Neutral Si on the S site (Si_{S}) in AuCu₂SiS₄ (I4̄2m) (vs. pure elements, 32 atoms/cell) was studied in r2SCAN+SOC (remark: doubtful: it includes the strain energy of another functional's geometry), where its formation energy equals 1.8 eV.